First-principles data

| Formula | Case | Theory | Remark | Result |
|---|---|---|---|---|
| Ti-doped layered hexagonal ZnO with charge-compensating cation vacancies (Ti on 2.08%, vacancies on 2.08% of cation sites), layers held flat | no applied stress, one SQS realization with cell contents Zn46TiO48 | r2SCAN | not checked against measurements | total energy relative to the wurtzite structure 99.4 meV per formula unit |
| Hf(NMe2)4 on the clean Al(111) surface | non-dissociative adsorption, θ = 0.91 nm⁻² | r2SCAN+rVV10 | this method missed its lab check | adsorption energy (negative if bound) -1.81 eV |
| regular Si–Si linkage near the (001) Si/SiO2 interface (model #3) | 1.6 Å into the Si from interface 1, total charge 0, reaction: Si-Si + H2 → Si-H + H-Si | r2SCAN+rVV10 | one path at one site in one model; the reactants have a lower arrangement; not checked against measurements | IS energy referenced to the separated reactants, neutral site and gas-phase H2 0.71 eV |
| an isolated pair of neutral Sc and Nb atoms | lowest electronic state found, classical scattering by the repulsive part of the potential, by centre-of-mass energy | scalar-relativistic ωB97M-V | not checked against measurements | transport cross-section σtr at E = 100 eV 3.91 Å²; transport cross-section σtr at E = 300 eV 2.44 Å²; transport cross-section σtr at E = 1000 eV 1.31 Å²; transport cross-section σtr at E = 3000 eV 0.643 Å² |
| m-zirconium dioxide | cobalt-on-zirconium substitution (Co_Zr), ground-state configuration in each charge state | HSE06 | the supercell may bias an open shell's anisotropy; not checked against measurements | hydrostatic strain-induced shift in formation energy for charge state q = -1 at ΔV/V = -1.5%, with EF at the valence band maximum -41 meV; hydrostatic strain-induced shift in formation energy for charge state q = -1 at ΔV/V = +1.5%, with EF at the valence band maximum 56 meV; formation energy at -2% (001) biaxial strain relative to the unstrained crystal, charge state -1, Fermi level at the valence band maximum -125 meV; formation energy at +2% (001) biaxial strain relative to the unstrained crystal, charge state -1, Fermi level at the valence band maximum 98 meV; ΔEf (q = -1, EF = E_VBM) at -1% strain under uniaxial stress along [100] 7 meV; ΔEf (q = -1, EF = E_VBM) at +1% strain under uniaxial stress along [100] -3 meV |
| CCHCHCHCC on Mo(111) | - | optB88-vdW//rev-vdW-DF2 | the same calculation in rev-vdW-DF2 missed its lab check | E_form using CH4 gas and H2 gas as references 4.89 eV |
| bilayer of α-In2Se3-type In2S3 (fourfold side down) in AbBcA BaAcB stacking | site letters run upward through the stack, cations lowercase and anions uppercase | rev-vdW-DF2 with spin-orbit coupling | not checked against measurements; rough, as the gap is nearly or fully closed; a layer's own planes slip at some shifts, so it may keep its form only by symmetry | valence band edge position EV relative to E_vac above the slab (at 0.29 of the path from Γ to M) -7.188 eV; wavefunction weight on layer 1 from the bottom at the valence band edge Ev 0.00 %; wavefunction weight on layer 2 from the bottom at the valence band edge Ev 100 %; conduction band edge at Γ with respect to the vacuum level above the slab -7.189 eV; layer 1 character of the conduction-band minimum (bottom layer = 1) 90 %; layer 2 character of the conduction-band minimum (bottom layer = 1) 10 % |
| bare RuAl(110) surface | surface Ru atom (bonded to H, 6 Al and 4 Ru; 0.1 Å above the adsorbate-free surface's top heavy atom; one of 2 alike) beside reacted SiH3(NiPr2) (split into C6H15NSi (on Al and Ru) and 2 × H (on Ru)), coverage 1.00 × 10¹⁴ cm⁻² | RPBE ΔSCF on r2SCAN+rVV10 geometries | its lab check passed, but had no case like this; its calibration, in a metal, may not carry over; other products may be lower | Ru 3d5/2 XPS peak position on a Fermi-referenced binding-energy scale calibrated with one measured line 278.69 eV |
| amorphous In-Ga-Zn-O (In:Ga:Zn = 1:4:1) | O atom (bonded to 3 Ga; 2.59 Å from the defect) at interstitial H (charge -1; as H on metal; nearest metals Ga at 1.5 Å, Zn at 1.7 Å, Ga at 2.9 Å, Ga at 3.3 Å and Ga at 3.4 Å) | r2SCAN | such values missed their lab check; a learned potential made the glass; usually not the lowest form at this charge | C_Q (e²qQ/h) of ¹⁷O 5.09 MHz; ηQ 0.52 |
| reaction Al(EtCp)I2* → Al(EtCp)I* + I* on Al/Ir-terminated IrAl(110) | - | r2SCAN+rVV10//rev-vdW-DF2 | this method puts whole depositions too far uphill | reaction energy at infinite separation of the adsorbed species -0.50 eV |
| the gas-phase oxidative addition Ni(PF3)3 + SiH2Cl2 → Ni(SiH2Cl)Cl(PF3)3 | - | PW6B95-D3(BJ)//ωB97X-D3(BJ) | the same calculation in ωB97M-V missed its lab check on transition metals' reaction enthalpies; a species has a lower, rearranged form | ΔH of reaction at 298 K 13.8 kJ/mol |
| Si-terminated NiSi2(111) slab with adsorbed cyclo[C(CH2CH3)(SiCl3)CHCHCHCH] | - | detailed balance with unit sticking on rev-vdW-DF2 | this method missed its lab check on binding energies | log10 of the rate constant for desorption in s⁻¹ at 200 °C 9.7; log10 of the rate constant for desorption in s⁻¹ at 300 °C 11.3; log10 of the rate constant for desorption in s⁻¹ at 400 °C 12.4 |